DFT results

Calculations on CsCu₂TcCl₈ [C2/m] with r2SCAN+rVV10 yield a minimum Cu–Cl interatomic distance of 2.15 Å, a minimum Tc–Cl interatomic distance of 2.37 Å and a minimum Cs–Cl interatomic distance of 3.46 Å.
Calculations on MnIn₄SnSe₈ [R3m] with r2SCAN+rVV10 yield a Fermi-level DOS including spin-orbit effects of 0.08 per eV per atom.
Calculations on Ti₂Co₃Zn [P4/mmm] with DFT-r2SCAN yield a formation energy of -0.31 eV per atom.
Calculations on ZnGeTeO₆ [P3̄1c] with DFT-r2SCAN yield a non-SOC r2SCAN band gap of 2.72 eV.
Calculations on In₅Sn₂Bi₄ [P2/m] with r2SCAN+rVV10 yield an absorption cross section per particle volume (C_abs/V) for a small sphere immersed in water, 400 to 700 nm of 9.6 μm²/μm³ and an absorption cross section per particle volume (C_abs/V) for a small sphere immersed in water, 700 to 1350 nm of 2.4 μm²/μm³.
With DFT-r2SCAN, we obtain for Cs₂CaH₂F₂ [I4/mmm] an electron band mass of 0.65 m_e.
Calculations on InAl2SnS6 [C2/c] with DFT-r2SCAN yield a formation energy of -0.87 eV per atom.
With DFT-HSE06, we obtain for Sn2SeS [Pmc21] a calculated E_g of 0.89 eV.
Calculations on ordered Hf₀.₅Ti₀.₅Bi₂ [I422] with r2SCAN+rVV10 yield a formation energy of -0.20 eV per atom.
Calculations on platinum disulfide [Pbca] with r2SCAN+rVV10 shifted to the HSE06 gap yield a refractive index at 589 nm for light polarized along a of 3.56, a b-axis refractive index at 589 nm of 3.49 and a RI at 589 nm (along c) of 2.55.
With r2SCAN+rVV10, we obtain for Sc₆SnSb₅ [C2/m] an occupation n_3d per Sc atom of 1.8, a scandium 3d band centre (filled states only, Fermi level at zero) of -1.74 eV, an occupation n_5s per Sn atom of 1.5, a tin 5s band centre (filled states only, Fermi level at zero) of -6.96 eV, an occupation n_5p per Sn atom of 3.3 and a tin 5p band centre (filled states only, Fermi level at zero) of -1.34 eV.
With DFT-r2SCAN, we obtain for ThIr₂Zn₂ [P4/mmm] an unscreened Drude plasma frequency ħω_p of 4.59 eV, a minimum Drude plasma frequency over polarization directions of 3.63 eV, a ħω of the lowest plasmon of 15.26 eV, a total solar absorptance of an opaque surface of 41 %, a T_vis of a 10 nm film of 18 % and a width of the photon-energy range with hyperbolic dispersion of 0.00 eV.